Computed values

Pca2_1 ZrO2 (001) slab in vacuum (6 cation layers), polar axis c, with 2 × (O added as a peroxide) on each face per 27 Å² cell, faces named by its polarization as cut by one-shot HSE06 on r2SCAN+rVV10 orbitals and geometries (remark: not checked against measurements; the film left that phase as it relaxed, and what it became depends on the search) => slab energy in excess of the bulk crystal and free O2 at 0 K, divided by the total area of both surfaces 1.792 J m⁻², energy with respect to the bulk monoclinic (P21/c) phase and isolated O2 at 0 K 559.8 meV per cation
methylated amorphous SiO2 (a model of SiOCH), with 2.8 Si-CH3 and 1.4 OH per nm², carrying the product of O-H* + Ru(tmm)(CO)3 → O-Ru(CO)3(tmm·H)*, H2 adsorbed, lateral cell area 1.45 nm², under 10 Pa of gas by transition-state theory on r2SCAN+rVV10 (remark: not checked against measurements; one patch of a glass that a learned potential made; the precursor's own reaction is doubtful; the slab may have a lower form) => log10 of the equilibrium fractional coverage by the intact molecule at 250 °C, ignoring reactions -7.7
AlN (wurtzite, compensated vacancies, cation sites 2.08% vacant, N sites 2.08% vacant), Al47N47 cell at its equilibrium lattice parameters by DFT (LDA) => ε11^S (static, ⊥ c) 8.21, clamped static relative permittivity along the c axis 10.35
amorphous In-Ga-Zn oxide (In:Ga:Zn = 5:1:6), O atom (bonded to 3 In and 1 Zn at 2.06 to 2.24 Å), defect-free, quenched sample 4 by HSE06 on r2SCAN geometries (remark: such values missed their lab check; a learned potential made the glass) => electric quadrupole coupling constant C_Q of the O-17 nucleus 2.34 MHz
*MoBr4 → *MoBr3 + *Br on Mo(110) predosed with bromine to 5.3 atoms nm⁻², slab cell with a surface area of 1.12 nm² by rev-vdW-DF2 (remark: this method missed its lab check on clean surfaces' barriers; the barrier may be too high, as the path starts above the reactants' lowest state; no saddle, and the path may rise further) => apparent activation energy along the proposed path, relative to the reactant in the gas phase -3.10 eV
4H-SiC, Sb_C defect, 4H polytype, C(h) site, q = +1, no phonon-carrier scattering, defect concentration 1×10²⁰ cm⁻³, T = 300 K, RTA by r2SCAN + T-matrix and Boltzmann transport (remark: this method missed its lab check on dopants that give free carriers; the defect's scattering is probably a little low) => upper cutoff frequency for 50% of the cumulative phonon thermal conductivity 2.6 THz, phonon mean free path Λ corresponding to a normalized cumulative thermal conductivity of 50% 840 nm
the reaction Co(CH3NC(CH3)NCH2)(Me-amd)* → Co(Me-amd)* + CH3NC(CH3)NCH2* on Co/Si-terminated CoSi(100), Me-amd: N,N'-dimethylacetamidinate by harmonic transition-state theory on optB88-vdW//rev-vdW-DF2 (remark: the same calculation in rev-vdW-DF2 missed its lab check on barriers; no saddle, and the path may rise further) => log10 of the rate constant of the forward reaction in s⁻¹ at 200 °C 8.5, log10 of the rate constant of the forward reaction in s⁻¹ at 300 °C 9.2, log10 of the rate constant of the forward reaction in s⁻¹ at 400 °C 9.8, log10 of the backward rate constant in site⁻¹ s⁻¹ at 300 °C and unit coverages 8.7
adlayer of TaCp on N-terminated ε-TaN(10-11), slab cell with a surface area of 1.12 nm² by optB88-vdW//rev-vdW-DF2 (remark: not checked against measurements) => integral formation energy per adsorbate at 0.9 nm⁻², Ta(s)/CH4(g)/H2(g) references 3.89 eV, integral formation energy per adsorbate at 1.8 nm⁻², Ta(s)/CH4(g)/H2(g) references 3.85 eV, integral formation energy per adsorbate at 2.7 nm⁻², Ta(s)/CH4(g)/H2(g) references 3.90 eV, integral formation energy per adsorbate at 3.6 nm⁻², Ta(s)/CH4(g)/H2(g) references 3.93 eV, integral formation energy per adsorbate at 4.5 nm⁻², Ta(s)/CH4(g)/H2(g) references 4.54 eV